{"formula": "trigonal LiSbTe₂", "sg": "P-3m1", "case": "uniaxial strain ∥ [0001]: -3%", "xc": "MACE-MPA-0 (machine-learned potential)", "ΔE vs. the undeformed cell [meV atom⁻¹]": 2.610, "uniaxial stress (+ tensile, − compressive) [GPa]": -1.012}
{"formula": "Na4Au3", "sg": "Cmmm", "case": "+1% biaxial strain in the (001) plane", "xc": "MACE-MPA-0 (machine-learned potential)", "ΔE vs. the undeformed cell [meV atom⁻¹]": 0.604, "avg. in-plane stress (+ = tension) [GPa]": 0.443}
{"formula": "Mg4Se3S", "sg": "Pm-3m", "case": "+3.6% shear strain between [001] and [110]", "xc": "SevenNet-l3i5+D3(BJ) (machine-learned potential)", "ΔE vs. the undeformed cell [meV atom⁻¹]": 3.206, "shear stress component [GPa]": 1.481}
{"formula": "rhombohedral neodymium oxide fluoride", "case": "-4.5% biaxial (0001) strain at constant perpendicular cell length", "xc": "CHGNet 0.3.0 (machine-learned potential)", "ΔE vs. the undeformed cell [meV atom⁻¹]": 58.52, "avg. in-plane stress (+ = tension) [GPa]": -16.11}
{"formula": "Al2AsSb", "sg": "P-4m2", "case": "-1% biaxial strain in the (001) plane", "xc": "PBE", "ΔE vs. the undeformed cell [meV atom⁻¹]": 1.584, "avg. in-plane stress (+ = tension) [GPa]": -0.938}
{"formula": "rhombohedral ordered Ba₀.₅Sr₀.₅O", "sg": "R-3m", "case": "biaxially strained by -3.6% in the (11-20) plane", "xc": "PBEsol", "remark": "doubtful", "ΔE vs. the undeformed cell [meV atom⁻¹]": 26.21}
{"formula": "monoclinic Ge₇Si₅", "sg": "Cm", "case": "+3% [001]/[010] shear strain", "xc": "PBEsol", "ΔE vs. the undeformed cell [meV atom⁻¹]": 3.020, "shear stress component [GPa]": 1.478}
{"formula": "InCu7O4", "sg": "C2/m", "case": "+3.6% biaxial strain in the (001) plane", "xc": "MACE-MPA-0 (machine-learned potential)", "ΔE vs. the undeformed cell [meV atom⁻¹]": 4.842, "avg. in-plane stress (+ = tension) [GPa]": 1.492}
{"formula": "stannite-type copper cadmium tin selenide", "case": "biaxially strained by +3% in the (001) plane", "xc": "PBE", "ΔE vs. the undeformed cell [meV atom⁻¹]": 6.834}
{"formula": "orthorhombic Al₃NP₂", "sg": "C222", "case": "uniaxial strain ∥ [100]: +1%", "xc": "MACE-MPA-0 (machine-learned potential)", "ΔE vs. the undeformed cell [meV atom⁻¹]": 0.383, "uniaxial stress (+ tensile, − compressive) [GPa]": 0.742}
{"formula": "CsAg3O2", "sg": "P-3m1", "case": "+1.6% biaxial strain in the (0001) plane, other dimensions held", "xc": "PET-OMat-S (machine-learned potential)", "ΔE vs. the undeformed cell [meV atom⁻¹]": 1.915, "avg. in-plane stress (+ = tension) [GPa]": 0.651}
{"formula": "trigonal As₂CaMg₂", "sg": "P-3m1", "case": "biaxially strained by +0.8% in the (0001) plane", "xc": "PBE", "ΔE vs. the undeformed cell [meV atom⁻¹]": 1.091, "avg. in-plane stress (+ = tension) [GPa]": 0.929}
{"formula": "tetragonal NaPd₃", "sg": "I4/mmm", "case": "biaxially strained by +1% in the (001) plane", "xc": "PET-OMat-S (machine-learned potential)", "ΔE vs. the undeformed cell [meV atom⁻¹]": 0.924, "avg. in-plane stress (+ = tension) [GPa]": 0.890}
{"formula": "orthorhombic HfO₄Sn", "sg": "Cmmm", "case": "+4.5% [010]/[001] shear strain", "xc": "PET-OMat-S (machine-learned potential)", "ΔE vs. the undeformed cell [meV atom⁻¹]": 7.100, "shear stress component [GPa]": 3.978}
{"formula": "rutile germanium(IV) oxide", "sg": "P4₂/mnm", "case": "+4.5% [100]/[001] shear strain", "xc": "PET-OMat-S+D3(BJ) (machine-learned potential)", "ΔE vs. the undeformed cell [meV atom⁻¹]": 8.412, "shear stress component [GPa]": 6.152}
{"formula": "rhombohedral AlSSeTl", "sg": "R3m", "case": "+2.25% biaxial (0001) strain at constant perpendicular cell length", "xc": "r²SCAN", "ΔE vs. the undeformed cell [meV atom⁻¹]": 9.467, "avg. in-plane stress (+ = tension) [GPa]": 2.963}
{"formula": "monoclinic GaInSeTe", "sg": "P2/m", "case": "uniaxial strain ∥ [001]: +1.6%", "xc": "PET-MAD-S 1.6 (machine-learned potential)", "ΔE vs. the undeformed cell [meV atom⁻¹]": 0.899, "uniaxial stress (+ tensile, − compressive) [GPa]": 0.695}
{"formula": "trigonal ordered Mg₀.₂₅Zn₀.₇₅O", "sg": "P3m1", "case": "uniaxial strain ∥ [0001]: -2%", "xc": "PBE", "ΔE vs. the undeformed cell [meV atom⁻¹]": 1.936, "uniaxial stress (+ tensile, − compressive) [GPa]": -2.259}
{"formula": "cubic ordered Ga₀.₇₅Al₀.₂₅N", "sg": "P-43m", "case": "uniaxial strain ∥ [111]: -1%", "xc": "rSCAN", "ΔE vs. the undeformed cell [meV atom⁻¹]": 1.464, "uniaxial stress (+ tensile, − compressive) [GPa]": -3.973}
{"formula": "InGa2AlO6", "sg": "R3", "case": "+2% uniaxial strain along [0001]", "xc": "MACE-MPA-0 (machine-learned potential)", "ΔE vs. the undeformed cell [meV atom⁻¹]": 3.110, "uniaxial stress (+ tensile, − compressive) [GPa]": 4.850}
{"formula": "rhombohedral strontium titanium trioxide", "sg": "R3m", "case": "biaxially strained by +1.5% in the (11-20) plane", "xc": "PBE", "remark": "doubtful: the cells may differ in a second way, such as a distortion that only some of them made, so their differences needn't come from the stated change", "ΔE vs. the undeformed cell [meV atom⁻¹]": 4.385}
{"formula": "tetragonal ordered GaP₀.₅Sb₀.₅", "sg": "P-4m2", "case": "+1.5% biaxial (001) strain at constant perpendicular cell length", "xc": "PET-MAD-S 1.6 (machine-learned potential)", "ΔE vs. the undeformed cell [meV atom⁻¹]": 4.584, "avg. in-plane stress (+ = tension) [GPa]": 1.949}
{"formula": "trigonal ClI₂Na₃", "sg": "P-3m1", "case": "biaxially strained by -1.5% in the (0001) plane", "xc": "LDA", "ΔE vs. the undeformed cell [meV atom⁻¹]": 1.481, "avg. in-plane stress (+ = tension) [GPa]": -0.594}
{"formula": "rhombohedral Cd₂IP", "sg": "R3m", "case": "biaxially strained by +1.5% in the (0001) plane", "xc": "PBE+D3(BJ)", "ΔE vs. the undeformed cell [meV atom⁻¹]": 4.197, "avg. in-plane stress (+ = tension) [GPa]": 1.379}